First-principles data

CuInZrTe4 (P4/nmm) was studied in r²SCAN+rVV10, where its net magnetization equals 0.00 Bohr magnetons per atom. Pd2Ir2S5 (P-1) was studied in r²SCAN+rVV10, where its net magnetization equals 0.00 Bohr magnetons per atom. K7Na7Ta2Nb12O28 (P-3) was studied in r²SCAN+rVV10, where its net magnetization equals 0.00 Bohr magnetons per atom. Within r²SCAN+D4, La2PtBiSb (P-6m2) is found to have a net magnetization of 0.00 Bohr magnetons per atom.